First-principles data

crystal; symmetry; system; functional; magnetization M [μ_B/atom]
MnNi₄Co₅; P3m1, trigonal; -1.5% uniaxial strain along [1-100]; PBEsol; 0.90